Calculated properties

Crystal  Space group  Case  Functional  Average volume per atom [Å³ per atom]
Au2Pd3Sr  P6/mmm, no. 191  -  SCAN  20
C2H6Zn  P21/c, no. 14  under 6 GPa pressure  rVV10  7
CoNb2W  R-3m, no. 166  -  DFT (r2SCAN)  16
FeHOSe  Pm, no. 6  biaxially strained by -2% in the (010) plane  DFT (PBEsol)  12
K2PRb  P4/mmm, no. 123  ordered, space group P4/mmm, 33% unlike pairs  DFT (r2SCAN)  49
InN3ScY  Imm2, no. 44  under uniaxial strain of -0.75% in the [001] direction  DFT (PBEsol)  13
GaMg4Zn  P4/mmm, no. 123  under uniaxial strain of +3% in the [100] direction  DFT (r2SCAN)  20
HfRu3C  Pm-3m  -1.6% biaxial strain in the (110) plane  SevenNet-l3i5 (machine-learned potential)  13
Ba4Hf3O10  I4/mmm, no. 139  under uniaxial strain of -1% in the [001] direction  hybrid DFT (HSE06)  15
Ga2Hf3  P4/mbm, no. 127  biaxially strained by +1% in the (001) plane  mBEEF  19
CoNi4Pt3  Imm2, no. 44  biaxially strained by +1% in the (100) plane  EAM (force field)  12
Ge2HfNi  Pmn21, no. 31  biaxially strained by -1.5% in the (100) plane  PET-OMAD-S (machine-learned potential)  15